DFT results

Calculations on HfTi2Ta2NbN6 [Pmm2] with PET-OMAD-S (machine-learned potential) (remark: doubtful: the cell and its end members may not have kept one structure) yield a mixing enthalpy with respect to Pmm2 HfTi2Nb3N6 and Pmm2 HfTi2Ta3N6 of -2.657 meV per atom.